DFT results

compound, case, method, remark, result
bare silicon (001) surface with a 2×1 reconstruction, "band of the antisymmetric Sn-H stretch of SnH3 bonded to Si (one mode per cell) at the reacting site after the step SnH4(g) → SnH3* + H* (at the two atoms of one dimer (bare Si and bare Si)), computational cell 2.4 nm² in area", PBEsol, the product may have lower forms, mean length of the stretching bonds 1.714 Å
amorphous SiO2 surface model (OH coverage = 4.1 nm⁻²), "band of the symmetric C-H stretch of CH2 bonded to C and N (mixed with the symmetric C-H stretch of CH3 bonded to N; 2 modes per cell) at the reacting site before the step O-H* + O-Hf(NEtMe)3* → (O)2Hf(NEtMe)2* + HNEtMe (earlier: Hf(NEtMe)4 binds at O-H and loses NEtMe as HNEtMe), computational cell 1.5 nm² in area", r2SCAN+rVV10, "one small patch, and a learned potential made the glass", mean length of the stretching bonds 1.103 Å; Cartesian force constant between the bond's two atoms (along the bond) 27.1 eV/Å²; share of the named motion in the band 78 %